DFT results

With PET-OMat-S (machine-learned potential), we obtain for Ta3BC2 (I4/mmm) (at 16 GPa) a volume of 11.0 Å³/atom.
With DFT-PBE, we obtain for CuCo (No. 156) a volume of 11.4 Å³/atom.